We ran r²SCAN+rVV10 on SiC2N4 [Pn-3m] (+3.6% biaxial strain in the (111) plane) and found that its onset of strong absorption (10 per μm) is 4.843 eV, its reflectance at 589 nm is 7.047 %, its refractive index at 589 nm is 1.723, its extinction coefficient at 589 nm is 0.000, its refractive index at 193 nm is 1.708 and its extinction coefficient at 193 nm is 1.248. We ran SOGGA on Sr2HfPtO6 [C2/m, No. 12] (remark: doubtful) and found that its mean electron mass is 0.48 m_e. We ran hybrid DFT (HSE06) on U3Si [I4/mcm] and found that its computed band gap is 0.0 eV. As measured, U3Si (I4/mcm) has a band gap of 0 eV (metallic, no gap). When Fe5GaAl2 [P4/mmm, No. 123] is calculated with TM (remark: doubtful: it includes the strain energy of another functional's geometry), the energy relative to the I4/mmm order is 6.312 meV/atom. When Cu2HgPbS3Se [P1, No. 1] (ordered, space group P1, 50% unlike pairs) is calculated with vdW-DF2 (remark: doubtful: it includes the strain energy of another functional's geometry), the energy relative to the Cm order is -2.614 meV/atom. When CdZrF6 [R-3] is calculated with DFT-PBEsol (remark: doubtful), the energy of formation is -3.2 eV/atom. When Ca3Ga3Si2SbO14 [P321, No. 150] (under biaxial strain of +3% in the (0001) plane, other dimensions fixed) is calculated with DFT-PBEsol, the energy relative to the unstrained cell is 14.22 meV/atom and the mean in-plane stress, positive in tension is 6.179 GPa. When InNbO4 [P2/c, No. 13] is calculated with hybrid DFT (HSE06), the computed smallest direct gap is 5.037 eV and the hole mass (harmonic mean over directions) is 1.852 m_e. We ran MACE-MPA-0 (machine-learned potential) on Ta5Mn4Ni [P4/mmm, No. 123] (remark: without LO-TO splitting) and found that its top optical phonon is 256 cm-1. When Mg2CdSe2Te [Cmc21, No. 36] is calculated with LAK, the hole mass (harmonic mean over directions) is 0.588 m_e. We ran DFT-PBEsol on Ba2PbZr3O9 [C2, No. 5] (under biaxial strain of +3.6% in the (100) plane, other dimensions fixed) (remark: doubtful) and found that its hole mass (harmonic mean over directions) is 1.216 m_e. When Ru5Ir2Ni [R-3m] is calculated with MACE-MPA-0 (machine-learned potential), the volume is 14 Å³/atom.